DFT results

| Compound | Space group | Case | Theory | Remark | Result |
|---|---|---|---|---|---|
| FeRuV$_2$ | Pmmm | 3 + 3 superlattice | r²SCAN | doubtful: it includes the strain energy of another functional's geometry | formation energy -0.16 eV/atom |
| B11 AuTi | - | - | r²SCAN+rVV10 | - | density of states within about 0.4 eV of the Fermi level 0.533 states/eV per atom |